Calculated properties

Within hybrid DFT (HSE06), niobium replacing tungsten (Nb(W)) (next to 6 Se) in W3MoSe3Te5 (P3m1, No. 156) (1 out of 9) (remark: doubtful: it includes the strain energy of another functional's geometry) is found to have a substitutional energy of -1.41 eV.
F substituting for S in NbS (P3m1) (1 in 18) was studied in PET-MAD-S 1.6 (machine-learned potential), where its substitutional energy equals 0.19 eV.
Within DFT (r2SCAN), mercury replacing cadmium (Hg(Cd)) in perovskite CsCdF3 (1 out of 7) (remark: doubtful) is found to have a substitutional energy of 2.66 eV.
Lead replacing aluminum (Pb(Al)) in AgZn2AlO4 (silver zinc aluminum oxide) (I-42m, No. 121) (1 out of 4) was studied in r2SCAN+rVV10, where its substitutional energy equals 6.71 eV.
Germanium replacing gallium (Ge(Ga)) in PbGaBO4 (Pnma, No. 62) (1 out of 4) was studied in mBEEF (remark: doubtful: it includes the strain energy of another functional's geometry), where its substitutional energy equals 2.34 eV.
Within DFT (LDA), magnesium replacing manganese (Mg(Mn)) in β-Mn3Al9Si (1 out of 6) (remark: doubtful: it includes the strain energy of another functional's geometry) is found to have a substitutional energy of 2.20 eV.
Within PET-OMat-S (machine-learned potential), carbon replacing nitrogen (C(N)) (site 2 of 3) in Mg3CrN4 (magnesium chromium nitride) (Pmn2_1, No. 31) (1 out of 16) is found to have a substitutional energy of 3.69 eV.
Within DFT-PBEsol, Ge substituting for Sn in SnInO4 (I-4m2) (1 in 5) is found to have a substitutional energy of -0.03 eV.
Zinc replacing aluminum (Zn(Al)) (next to 10 Al) in LaMnAl11 intermetallic (P-1, No. 2) (1 out of 22) was studied in DFT (r2SCAN), where its substitutional energy equals -0.13 eV.
Within DFT-PBEsol, selenium replacing phosphorus (Se(P)) in MgNiP (magnesium nickel phosphide) (P6_3/mmc, No. 194) (1 out of 8) is found to have a substitutional energy of 0.16 eV.
Cl substituting for Se (14-fold site) in La4N2Se3 (C2/c) (1 in 12) was studied in DFT-PBEsol, where its substitutional energy equals -0.20 eV.
Magnesium replacing scandium (Mg(Sc)) (11-fold site) in Sc5Ga2Si (scandium gallium silicide) (Fmmm, No. 69) (1 out of 20) was studied in DFT-PBEsol, where its substitutional energy equals 0.64 eV.
Within r2SCAN+D3(BJ), antimony replacing tin (Sb(Sn)) in ZrSnS2Se2 (C2/m, No. 12) (1 out of 6) is found to have a substitutional energy of 0.52 eV.
Within DFT (r2SCAN), niobium replacing iridium (Nb(Ir)) in ZnIrF6 (zinc iridium fluoride) (R-3, No. 148) (1 out of 4) (remark: doubtful) is found to have a substitutional energy of -9.10 eV.
Within hybrid DFT (HSE06), lead replacing tin (Pb(Sn)) (3-fold site) in Y3Co2Sn3 intermetallic (P-1, No. 2) (1 out of 12) is found to have a substitutional energy of 0.71 eV.
Niobium replacing titanium (Nb(Ti)) in TiTaSn4 intermetallic (I4/mcm, No. 140) (1 out of 4) was studied in r2SCAN+SOC (remark: doubtful: it includes the strain energy of another functional's geometry), where its substitutional energy equals 0.52 eV.
Zinc replacing aluminum (Zn(Al)) (next to 4 P) in Al4NP3 (Amm2, No. 38) (1 out of 24) was studied in BLYP (remark: doubtful: it includes the strain energy of another functional's geometry), where its substitutional energy equals 1.99 eV.
Within hybrid DFT (HSE06), nickel replacing cobalt (Ni(Co)) in Mg2FeCo3 intermetallic (R-3m, No. 166) (1 out of 12) (remark: doubtful: the cell isn't fully relaxed) is found to have a substitutional energy of 0.02 eV.
Mo substituting for Nb in NbAs2 (C2/m) (1 in 16) was studied in PET-OMat-S (machine-learned potential), where its substitutional energy equals 0.69 eV.
Pt substituting for Ir in Y2IrPd3Ga4 (P-4m2) (1 in 4) was studied in DFT (LDA) (remark: doubtful: it includes the strain energy of another functional's geometry), where its substitutional energy equals -0.57 eV.
Within HSE06+D3(BJ), Sb substituting for W (site 3 of 3) in TaW3S4Se4 (Pm) (1 in 6) (remark: doubtful: it includes the strain energy of another functional's geometry) is found to have a substitutional energy of 5.07 eV.
Within DFT (r2SCAN), phosphorus replacing gallium (P(Ga)) in hexagonal InGaO3 (1 out of 6) is found to have a substitutional energy of 3.67 eV.
Sb substituting for Si (next to 4 Si) in SnGe2Si5 (I-42m) (1 in 25) was studied in hybrid DFT (HSE06) (remark: doubtful: it includes the strain energy of another functional's geometry), where its substitutional energy equals 1.33 eV.
Lead replacing aluminum (Pb(Al)) in BaPd2Al intermetallic (R-3m, No. 166) (1 out of 8) was studied in DFT (r2SCAN), where its substitutional energy equals 0.88 eV.